First-principles data

| formula | symmetry | theory | remark | formation enthalpy [eV/atom] | experiment |
|---|---|---|---|---|---|
| zirconium monoarsenide | R3m, no. 160 | SevenNet-0 (machine-learned potential) | - | -1.10 | - |
| Zr4STe7 | P3m1, no. 156 | r²SCAN+rVV10 | - | -1.03 | - |
| titanium mononitride | P-6m2, no. 187 | GGA-PBEsol | - | -1.60 | TiN (NaCl type, Fm-3m): formation enthalpy -336 kJ/mol (298 K) |
| YV2Sn2 | I4/mmm, no. 139 | SevenNet-0 (machine-learned potential) | - | -0.16 | - |
| Hg2Be3S2Te3 | Imm2, no. 44 | PET-MAD-S 1.6 (machine-learned potential) | - | -0.44 | - |
| NaAgCl2 | P-4m2 | GGA-PBEsol | - | -1.09 | - |
| Na2SnGeTe4 | Fmm2, no. 42 | HSE | - | -0.45 | - |
| Ga4SnBi2Se | I-42m, no. 121 | HSE | - | -0.14 | - |
| CaHfCu2 | P4/mmm, no. 123 | GGA-PBEsol | - | -0.07 | - |
| Ba2Pb2SbSe2Br | I4/mmm, no. 139 | r²SCAN+rVV10 | doubtful: it includes the strain energy of another functional's geometry | -1.30 | - |
| BeZn3S4 | P-43m, no. 215 | HSE | doubtful: it includes the strain energy of another functional's geometry | -0.98 | - |
| Hf3ZrIn2 | P-3m1, no. 164 | GGA-PBEsol | - | -0.19 | - |